Formula; System; Functional; Remark; Result
reactant complex of the gas-phase protolysis Ru(Me-amd)2(CO)2 + (CH3)3CNH2 → Ru((CH3)3CNH)(Me-amd)(CO)2 + HMe-amd; "singlet; HMe-amd: N,N'-dimethylacetamidine, Me-amd: N,N'-dimethylacetamidinate"; PBE0-D3(BJ)//ωB97X-D3(BJ); not checked against measurements; enthalpy relative to the separated reactants at 298 K -34.1 kJ mol⁻¹
β-Si3N4(0001) with respective NH2 and NH surface densities of 6.0 and 6.0 nm⁻²; "reaction Ta-N-H* + TiCl4 → Ta-N-TiCl3* + HCl (next cycle's ligand exchange; following N-H* + TaCl5 → N-TaCl4* + HCl and then N-TaCl4* + NH3 → N-TaCl3(NH2)* + HCl and then N-TaCl3(NH2)* + NH3 → N-TaCl2(NH2)2* + HCl and then N-TaCl2(NH2)2* + NH3 → N-TaCl(NH2)3* + HCl and then N-TaCl(NH2)3* + NH3 → N-Ta(NH2)4* + HCl; the grafted Ta is bonded to one NH of the surface), periodic cell with a 1.50 nm² cross section"; rev-vdW-DF2//r2SCAN+rVV10; "r2SCAN+rVV10 missed its lab check on barriers; a higher saddle may lie on the way; the saddle covers only a later part of the step"; "activation barrier from the start of the path 1.20 eV; transition-state energy relative to the separated reactants -0.69 eV; overall barrier height including desorption, max(Ej − Ei) over all states i and later states j 1.55 eV"